crystal & symmetry & system & theory & remark & surface energy [J/m2] \\
\hline
Au2La5(201) surface & C2/c & - & DFT (r2SCAN) & perhaps lowered by a distortion & 0.9 \\
Sc3Ga5O12 & Ia-3d & (100) surface & DFT (r2SCAN) & may be polar & 2.0 \\
D023 Pd3Mn(116) surface & I4/mmm & - & DFT (r2SCAN) & - & 1.7 \\
Rb2Sb4S7(30-2) surface & P21/c & - & r²SCAN+rVV10 & - & 0.3 \\
NdAgCs2Br6(221) surface & Fm-3m & - & r²SCAN+rVV10 & - & 0.3 \\
CuZn3InS5 & P1 & (011) surface & DFT (r2SCAN) & - & 0.5 \\
Pt2SrAs2(30-2) surface & P21/c & - & r²SCAN+rVV10 & - & 0.9 \\
AgSn4Se8 & R-3m & (10-17) surface & r²SCAN+rVV10 & - & 0.5 \\